silicon, substitutional N, defect charge -1, N relaxes away from the ideal site by HSE06 (partly with r2SCAN force constants) + T-matrix (remark: not checked against measurements; from a small supercell, whose images affect the defect strongly) => lowest resonance frequency of phonon scattering from scattering phase shifts, sharp and broad resonances alike 3.0 THz
alpha-gallium oxide in R-3c, no. 167, Al at an interstitial site, in the q = +3 charge state by HSE06 (partly with r2SCAN force constants) + T-matrix (remark: not checked against measurements; the defect's scattering is probably a little low; a charged defect's resonance can depend on the cell's size) => lowest resonance frequency of phonon scattering from scattering phase shifts, sharp and broad resonances alike 3.1 THz
gallium arsenide, C incorporated on the Ga sublattice, in the q = +1 charge state by HSE06 (partly with r2SCAN force constants) + T-matrix (remark: not checked against measurements; the defect's scattering is probably a little low; a charged defect's resonance can depend on the cell's size) => lowest resonance frequency of phonon scattering from scattering phase shifts, sharp and broad resonances alike 3.7 THz
β-silicon nitride, B incorporated on the N sublattice, N(2c) site on the C3 axis, q = 0, B off-center after relaxation by r2SCAN + T-matrix (remark: not checked against measurements; this method makes the pure crystal's conductivity far too high) => lowest resonance frequency of phonon scattering from scattering phase shifts, sharp and broad resonances alike 5.5 THz
alpha-alumina, H at an interstitial site, in the q = -1 charge state by HSE06 (partly with r2SCAN force constants) + T-matrix (remark: not checked against measurements; the defect's scattering is probably a little low; a charged defect's resonance can depend on the cell's size) => lowest resonance frequency of phonon scattering from scattering phase shifts, sharp and broad resonances alike 6.6 THz
4H-silicon carbide, Cl incorporated on the C sublattice, 4H phase, C h-site, charge state 0, spin magnetic moment 1 μB by r2SCAN + T-matrix (remark: not checked against measurements; leaves out scattering by the defect's spin or reorientation) => lowest resonance frequency of phonon scattering from scattering phase shifts, sharp and broad resonances alike 6.7 THz
monoclinic hafnium oxide in P2_1/c, no. 14, vanadium incorporated on the Hf sublattice, in the q = +1 charge state by HSE06 (partly with r2SCAN force constants) + T-matrix (remark: not checked against measurements; the defect's scattering is probably a little low; a charged defect's resonance can depend on the cell's size; the host's anharmonic force constants fit less well than usual) => lowest resonance frequency of phonon scattering from scattering phase shifts, sharp and broad resonances alike 4.6 THz
boron nitride in F-43m, no. 216, Cl at an interstitial site, in the q = +1 charge state by r2SCAN + T-matrix (remark: not checked against measurements; the defect's scattering is probably a little low; a charged defect's resonance can depend on the cell's size; rough, as a distortion around the defect is nearly unstable) => lowest resonance frequency of phonon scattering from scattering phase shifts, sharp and broad resonances alike 2.7 THz
germanium, substitutional Nb, q = +1, Nb displaced from the lattice site on relaxation, similar to a vacancy–interstitial complex by r2SCAN + T-matrix (remark: not checked against measurements; rough, as its electronic state depends on the k-points) => lowest resonance frequency of phonon scattering from scattering phase shifts, sharp and broad resonances alike 1.7 THz
magnesium oxide, Al at an interstitial site, in the q = +3 charge state by HSE06 (partly with r2SCAN force constants) + T-matrix (remark: not checked against measurements; the defect's scattering is probably a little low; a charged defect's resonance can depend on the cell's size) => lowest resonance frequency of phonon scattering from scattering phase shifts, sharp and broad resonances alike 3.9 THz
diamond (carbon), substitutional Zn, charge state 0, 2 unpaired spins by HSE06 (partly with r2SCAN force constants) + T-matrix (remark: not checked against measurements; leaves out scattering by the defect's spin or reorientation; rough, as its spin state depends on the k-points) => lowest resonance frequency of phonon scattering from scattering phase shifts, sharp and broad resonances alike 4.8 THz